First-principles data

antipolar orthorhombic (Pbca) HfO2 with Tm on 6.25% of the cation sites and compensating vacancies on 1.56% of the O sites, stress-free, one quasi-random Hf30Tm2O63 cell / r2SCAN+rVV10 / mean Bader charge of Tm 2.22 e / mean Bader charge of Hf 2.73 e / mean Bader charge of O -1.37 e